{"compound": "HfNi5", "space_group": "Cmmm, No. 65", "system": "+3% biaxial strain parallel to (100), zero out-of-plane strain", "method": "LDA", "remark": "doubtful: the average over energy may be far from the value at the Fermi level itself, and can even change the other way", "mean density of states in a window of roughly ±0.2 eV centred on EF [states/eV per atom]": 1.128}